DFT results

NH$_2$/NH-terminated β-Si$_3$N$_4$(0001) (6.0 NH$_2$/nm², 6.0 NH/nm²), etch step (*N)2(*NH)Zr(NH2) + HF(g) → (*N)2(*NH)ZrF + NH3(g) (HF replacing NH2; Zr in place of the reacting Si atom; the site also has a dative bond to *NH), supercell cross-section 1.50 nm²; transition-state theory on HSE06-D3(BJ)//r2SCAN+rVV10 with a ωB97M-V cluster correction (remark: r2SCAN+rVV10 missed its lab check on barriers; a barrierless path may exist; a higher saddle may lie on the way; the products lie above the transition state; the saddle covers only a later part of the step; the saddle may be that of another motion); base-10 logarithm of the rate constant k (s⁻¹) for crossing the activation barrier from the initial state of the reaction path at 25 °C 7.9; base-10 logarithm of the rate constant k (s⁻¹) for crossing the activation barrier from the initial state of the reaction path at 250 °C 10.0; base-10 logarithm of the rate constant k (s⁻¹) for crossing the activation barrier from the initial state of the reaction path at 600 °C 11.1
low-cristobalite SiO$_2$(101) carrying 4.9 single (non-geminal) silanols per nm², reaction O-H* + MoCl5 → O-MoCl4* + HCl, 10 Pa gas pressure, 1.63 nm² cell; transition-state theory on HSE06-D3(BJ)//r2SCAN+rVV10 (remark: r2SCAN+rVV10 missed its lab check on sticking probabilities; a higher saddle may lie on the way); log10 of the rate constant of the reverse reaction in s⁻¹ at 250 °C 12.6; decadic logarithm of the reaction probability per incident molecule at 250 °C 0.0
Al grown pseudomorphically on clean WC(0001) with W termination, 2 ML thick; r2SCAN+rVV10; electron work function 4.35 eV; shortest distance between the first layer and substrate W atoms 2.79 Å; Bader charge per atom in the first layer 0.58 e; size of the outermost atomic layer's Hirshfeld spin moment, per atom 0.00 Bohr magnetons
gas-phase electron-impact dissociative ionization e + WHCl$_3$ → WHCl$_2$⁺ + Cl + 2e; B2GP-PLYP-D3(BJ)//ωB97X-D3(BJ) (remark: not checked against measurements); thermochemical threshold at 0 K 12.39 eV